| formula | symmetry | system | method | result | expt. |
|---|---|---|---|---|---|
| VSnS4 | P-3m1 | -1% uniaxial strain along [1-100] | PBE+D3(BJ) | maximum site-projected spin moment 1.105 Bohr magnetons; E_strained − E_unstrained 0.743 meV atom⁻¹; σ_uniaxial (tensile > 0) -1.211 GPa | - |
| Hf3Ta2 | P3m1 | on the lattice of Ti3Ta2 | DFT (PBEsol) | calculated bandgap energy 0.00 eV | - |
| SiSe2 | P3_121 | -0.5% biaxial strain in the (0001) plane | PBE0 | calculated bandgap energy 3.01 eV | unstrained SiSe2 (phase not stated): band gap = 2.4 eV |
| β-GaSe | P63/mmc | -2.4% biaxial strain in the (0001) plane | HSE06 hybrid DFT | calculated bandgap energy 2.04 eV | unstrained GaSe (hexagonal, P63/mmc): band gap = 2.09 eV |